1. In2Te5 in I4/m: PBEsol0 (remark: doubtful: the k-points may have missed a band edge, or a crossing of bands) theoretical band gap Eg 1.9 eV
2. ZrSn3S8 in R-3m, +1.5% biaxial strain in the (0001) plane: HSE06@PBE theoretical band gap Eg 1.5 eV
3. Ba2OTe in R-3m, +1.5% biaxial strain in the (11-20) plane: DFT-PBE theoretical band gap Eg 0.9 eV [measured: unstrained Ba2OTe (P4/nmm): optical gap 3.0 eV (approximate value)]
4. HfSi2N4 in Cc, -2.4% uniaxial strain along [100]: PBE0@PBE theoretical band gap Eg 3.8 eV